First-principles data

compound  symmetry  theory  result
CN  Pnnm  DFT-r2SCAN  nearest-neighbour C–N distance 1.43 Å
SnNb3S6  P6_3/mcm  DFT-r2SCAN  nearest-neighbour Nb–S distance 2.48 Å; nearest-neighbour Sn–S distance 2.84 Å
Ge5As2Te8  P-3m1  r2SCAN+rVV10  nearest-neighbour As–Te distance 2.84 Å; nearest-neighbour Ge–Te distance 2.93 Å
MnAlCrO4  Imma  r2SCAN+U  nearest-neighbour Al–O distance 1.91 Å; nearest-neighbour Cr–O distance 2.00 Å; nearest-neighbour Mn–O distance 2.02 Å
Lu2O2S  P-3m1  DFT-r2SCAN  nearest-neighbour Lu–O distance 2.21 Å; nearest-neighbour Lu–S distance 2.81 Å
TlMnF4  C2/c  r2SCAN+U  nearest-neighbour Mn–F distance 1.84 Å; nearest-neighbour Tl–F distance 2.65 Å
CsCuUS3  Cmcm  r2SCAN+rVV10  nearest-neighbour Cu–S distance 2.30 Å; nearest-neighbour U–S distance 2.70 Å; nearest-neighbour Cs–S distance 3.49 Å
Al2SnO5  Cmcm  DFT-r2SCAN  nearest-neighbour Al–O distance 1.81 Å; nearest-neighbour Sn–O distance 1.97 Å
HfI3  P6_3/mcm  r2SCAN+rVV10  nearest-neighbour Hf–I distance 2.88 Å
LiUO2(BO3)  P2_1/c  DFT-r2SCAN  nearest-neighbour B–O distance 1.37 Å; nearest-neighbour U–O distance 1.80 Å; nearest-neighbour Li–O distance 1.96 Å
BaGe7P12  R-3  DFT-r2SCAN  minimum P–P interatomic distance 2.19 Å; nearest-neighbour Ge–P distance 2.30 Å; nearest-neighbour Ba–P distance 3.54 Å
ScWN3  P2_1/m  DFT-r2SCAN  nearest-neighbour W–N distance 1.79 Å; nearest-neighbour Sc–N distance 2.11 Å
MgAl2Cl8  C2/c  r2SCAN+rVV10  nearest-neighbour Al–Cl distance 2.09 Å; nearest-neighbour Mg–Cl distance 2.50 Å
ordered Mg0.5Hg0.5Se  Cm  r2SCAN+rVV10  nearest-neighbour Mg–Se distance 2.56 Å; nearest-neighbour Hg–Se distance 2.66 Å
Cs2Mg(H2P2O7)2·2H2O  P-1  DFT-r2SCAN  nearest-neighbour H–O distance 0.98 Å; nearest-neighbour P–O distance 1.50 Å; nearest-neighbour Mg–O distance 2.03 Å; nearest-neighbour Cs–O distance 3.09 Å
GaAlP2S8  P222  r2SCAN+rVV10  nearest-neighbour P–S distance 2.06 Å; nearest-neighbour Al–S distance 2.25 Å; nearest-neighbour Ga–S distance 2.27 Å
HgIn6Te4  P-1  r2SCAN+rVV10  nearest-neighbour Hg–In distance 2.91 Å; nearest-neighbour In–Te distance 3.00 Å
Ba2ZnAsN  P2_1/m  r2SCAN+rVV10  nearest-neighbour Zn–N distance 1.91 Å; nearest-neighbour Zn–As distance 2.49 Å; nearest-neighbour Ba–N distance 2.62 Å
Ba2La2Cu2Ti2O11  P4/mmm  DFT-r2SCAN  nearest-neighbour Ti–O distance 1.84 Å; nearest-neighbour Cu–O distance 1.97 Å; nearest-neighbour La–O distance 2.52 Å; nearest-neighbour Ba–O distance 2.80 Å
Ba3P14  P2_1/c  DFT-r2SCAN  minimum P–P interatomic distance 2.15 Å; nearest-neighbour Ba–P distance 3.29 Å
Ti2CN  R-3m  DFT-r2SCAN  nearest-neighbour Ti–C distance 2.13 Å; nearest-neighbour Ti–N distance 2.15 Å
YFeTeO6  P-31c  r2SCAN+U  nearest-neighbour Te–O distance 1.92 Å; nearest-neighbour Fe–O distance 2.02 Å; nearest-neighbour Y–O distance 2.30 Å
NiIn2S4  Imma  DFT-r2SCAN  nearest-neighbour Ni–S distance 2.43 Å; nearest-neighbour In–S distance 2.49 Å
Ge2MoO6  C2/c  r2SCAN+U  nearest-neighbour Ge–O distance 1.73 Å; nearest-neighbour Mo–O distance 1.94 Å